Simulation summary

wurtzite GaN, vacancy–B complex ($\mathrm{V_{Ga}}$–$\mathrm{B_{Ga}}$), charge -1, spin 1, about C1 symmetry, nucleus: Ga with 4 N at 1.93 to 1.99 Å, 1.99 Å from the atom with the most spin
functional: PBEsol on HSE06 geometries
⁶⁹Ga quadrupolar coupling constant C$_{Q}$: 15.7 MHz
net unpaired spin inside the atomic Voronoi polyhedron: -0.004 electrons

monoclinic Ga$_{2}$O$_{3}$, N in an interstitial position, charge +1, spin 1, about Cs symmetry, nucleus: Ga with 5 O at 1.91 to 2.09 Å and 1 N at 2.04 Å, 2.04 Å from the atom with the most spin, mean of 2 alike
functional: PBEsol on HSE06 geometries
remark: the sign means little, as η is near 1
⁶⁹Ga quadrupolar coupling constant C$_{Q}$: 9.61 MHz

InGaZnO$_{4}$ (P2/m), Hg at the Ga position, Ga and Zn ordered in rows, charge 0, spin 1/2, about Cs symmetry, nucleus: Ga with 5 O at 1.90 to 2.02 Å, 1.93 Å from the atom with the most spin
functional: PBEsol on HSE06 geometries
⁶⁹Ga quadrupolar coupling constant C$_{Q}$: 16.1 MHz
net unpaired spin inside the atomic Voronoi polyhedron: -0.002 electrons